PET-OMat-S (machine-learned potential) predicts that a neutral S vacancy defect (Vac_S) (site 4 of 5) in TaMo₃S₅Te₃ (Pm) (24-atom supercell, elemental reference states) (remark: doubtful: it includes the strain energy of another functional's geometry) has a formation energy of 2.63 eV.
AM05 gives neutral In on the P site (In_P) (site 3 of 3) in In₆NP₅ (P2) (24-atom supercell, elemental reference states) (remark: doubtful: it includes the strain energy of another functional's geometry) a formation energy of 2.06 eV.
r2SCAN predicts that a neutral O vacancy defect (Va_O) (site 6 of 8) in NaV₃O₈ (P2₁/m) (48-atom supercell, elemental reference states) (remark: doubtful: it includes the strain energy of another functional's geometry) has a formation energy of 2.79 eV.
MACE-MPA-0 (machine-learned potential) predicts that a neutral Se vacancy in Hg4Te3Se (P-43m) (32-atom cell, from the pure elements) has a formation energy of 1.02 eV.
r²SCAN+D3(BJ) gives a neutral native S interstitial (Sᵢ) in ordered GaSe₀.₆₂₅S₀.₃₇₅ (Cm) (32-atom supercell, elemental reference states) (remark: doubtful: it includes the strain energy of another functional's geometry) a formation energy of 0.37 eV.
SevenNet-0 (machine-learned potential) gives a neutral Ta vacancy defect (Vac_Ta) in TaMoN₂ (P3̄m1) (36-atom supercell, elemental reference states) a formation energy of 0.86 eV.
PET-OMAD-S+D3(BJ) (machine-learned potential) predicts that a neutral Se vacancy defect (Vac_Se) (site 1 of 2) in InGaAl₂Se₆ (R3) (30-atom supercell, elemental reference states) has a formation energy of 2.35 eV.
LDA predicts that neutral Ta on the Nb site (Ta_Nb) in VTaNbC₃ (P3m1) (24-atom supercell, elemental reference states) (remark: doubtful: it includes the strain energy of another functional's geometry) has a formation energy of -0.31 eV.
PBEsol predicts that a neutral Al vacancy (next to 1 As and 3 Sb) in Ga2Al2As3Sb (R3m) (32-atom cell, from the pure elements) (remark: doubtful: it includes the strain energy of another functional's geometry) has a formation energy of 2.17 eV.
r2SCAN predicts that a neutral Pb vacancy defect (Vac_Pb) (site 2 of 2) in Pb₂SnTiO₆ (R3m) (30-atom supercell, elemental reference states) (remark: doubtful: it includes the strain energy of another functional's geometry) has a formation energy of 5.59 eV.
PBEsol predicts that neutral In on the Li site (In_Li) (next to 4 In and 4 Li) in Li₂NiIn (F4̄3m) (32-atom supercell, elemental reference states) has a formation energy of 0.45 eV.
r2SCAN predicts that a neutral N vacancy defect (Vac_N) (site 6 of 6) in ordered W₀.₃₇₅Mo₀.₆₂₅N (Cm) (32-atom supercell, elemental reference states) has a formation energy of 2.22 eV.
MACE-MPA-0 (machine-learned potential) predicts that a neutral Pd vacancy defect (Vac_Pd) (next to 10 Ni and 2 Pd) in PdNi (C2/m) (supercell of 24 atoms, under nickel-rich conditions) has a formation energy of 1.63 eV.
PBE gives a neutral native Si interstitial (Siᵢ) in HfPdSi (Pnma) (24-atom supercell, elemental reference states) a formation energy of 4.23 eV.
r2SCAN gives a neutral Br vacancy defect (Vac_Br) in ordered KBr₀.₇₅Cl₀.₂₅ (Im3̄m) (32-atom supercell, elemental reference states) (remark: doubtful: it includes the strain energy of another functional's geometry) a formation energy of 4.59 eV.
LDA gives neutral Li on the C site (Li_C) in LiC (Immm) (supercell of 32 atoms, under carbon-rich conditions) (remark: doubtful: it includes the strain energy of another functional's geometry) a formation energy of 2.83 eV.
optB86b-vdW gives a neutral Te-on-Ge antisite in a sheet of GeSb2Te4 (28-atom cell, from the pure elements) (remark: doubtful: it includes the strain energy of another functional's geometry) a formation energy of 0.82 eV.
r²SCAN+SOC gives a neutral Te vacancy defect (Vac_Te) (next to 3 Nb) in NbMoTe₄ (P6̄m2) (24-atom supercell, elemental reference states) (remark: doubtful: it includes the strain energy of another functional's geometry) a formation energy of 1.75 eV.
rVV10 predicts that a neutral Sn vacancy defect (Vac_Sn) (site 4 of 5) in CdSn₅S₆ (Pm) (24-atom supercell, elemental reference states) has a formation energy of 1.71 eV.
PBEsol predicts that neutral Si on the Cr site (Si_Cr) in Cr₃Si (Pm3̄n) (supercell of 32 atoms, under silicon-rich conditions) has a formation energy of 0.30 eV.
MACE-MPA-0 (machine-learned potential) gives a neutral Al vacancy defect (Vac_Al) in In₂AlN₃ (P3m1) (24-atom supercell, elemental reference states) a formation energy of 7.77 eV.
PET-MAD-S 1.6 (machine-learned potential) gives a neutral Ag vacancy defect (Vac_Ag) (site 4 of 5) in Ag₁₁CuSn₄ (Fmm2) (32-atom supercell, elemental reference states) a formation energy of 0.43 eV.
MACE-MPA-0 (machine-learned potential) gives a neutral native Al interstitial (Alᵢ) in CsAlO₂ (Fd3̄m) (32-atom supercell, elemental reference states) a formation energy of 4.62 eV.
r2SCAN gives a neutral H interstitial in LaYGeO5 (Pc) (32-atom cell, from the pure elements) a formation energy of 2.12 eV.
PW91 predicts that neutral interstitial B (Bᵢ) in fcc Li (36-atom supercell, elemental reference states) (remark: doubtful: it includes the strain energy of another functional's geometry) has a formation energy of 1.68 eV.
MACE-MPA-0 (machine-learned potential) gives a neutral As vacancy defect (Vac_As) in MgCuAs (P4/nmm) (24-atom supercell, elemental reference states) a formation energy of 1.87 eV.
r2SCAN predicts that a neutral Mo vacancy defect (Vac_Mo) in ordered W₀.₅Mo₀.₅O₂ (P6̄m2) (24-atom supercell, elemental reference states) (remark: doubtful: it includes the strain energy of another functional's geometry) has a formation energy of 6.37 eV.
PBEsol predicts that a neutral O vacancy defect (Vac_O) (next to 1 Ge and 1 Ta) in NaGeTaO₅ (C2/c) (32-atom supercell, elemental reference states) has a formation energy of 3.72 eV.
PBE predicts that a neutral In vacancy defect (Vac_In) (site 3 of 4) in In₂GaN₃ (P3m1) (36-atom supercell, elemental reference states) (remark: doubtful) has a formation energy of 5.94 eV.
PBE predicts that a neutral Ga vacancy defect (Vac_Ga) in CuAu-ordered Ga₀.₅Al₀.₅N (32-atom supercell, elemental reference states) has a formation energy of 6.99 eV.
PBE predicts that a neutral O vacancy (4-fold site) in Hf3GeO8 (P-43m) (24-atom cell, from the pure elements) has a formation energy of 4.06 eV.
SevenNet-0 (machine-learned potential) predicts that a neutral Al vacancy defect (Vac_Al) in Ti₄AlGeC₂ (P6̄m2) (biaxial ε∥ = -1.2%, (0001) plane in the ordered lattice's basis, cell size 32 atoms, μi at pure-element values) has a formation energy of 2.14 eV.